Computed values

rhombohedral GeSbTe3 (space group R3m)
functional: PBEsol + SOC
plasma energy: 4.8 eV
root mean square Fermi speed: 0.69 ×10⁶ m/s
coupling weighted logarithmic mean phonon energy: 7.7 meV
coupling weighted root mean square phonon energy: 10 meV
lambda times mean square phonon energy: 62 meV²
phonon energy below which half of lambda lies: 8.3 meV

tetragonal Sc5Bi4Te (space group I4/m)
functional: r²SCAN
plasma energy: 3.0 eV
root mean square Fermi speed: 0.56 ×10⁶ m/s
coupling weighted logarithmic mean phonon energy: 16 meV
coupling weighted root mean square phonon energy: 19 meV
lambda times mean square phonon energy: 59 meV²
phonon energy below which half of lambda lies: 21 meV

Hf4BN3 (space group Pm-3m)
functional: PBEsol + SOC
plasma energy: 5.6 eV
root mean square Fermi speed: 0.72 ×10⁶ m/s
states of both spins at Fermi level: 0.27 per eV per atom
electron phonon coupling lambda: 0.52
transport electron phonon coupling: 0.63
phonon energy below which half of the transport coupling lies: 21 meV

MgZrNi4 (space group F-43m)
functional: r²SCAN
plasma energy: 2.7 eV
root mean square Fermi speed: 0.29 ×10⁶ m/s
coupling weighted logarithmic mean phonon energy: 19 meV
coupling weighted root mean square phonon energy: 22 meV
lambda times mean square phonon energy: 66 meV²
phonon energy below which half of lambda lies: 18 meV